According to GGA-PBEsol, a neutral Rb self-interstitial in CoH₆Rb₃ (No. 225) (40-site supercell, all Δμ = 0 relative to the elemental phases) has a formation enthalpy of 4.17 eV.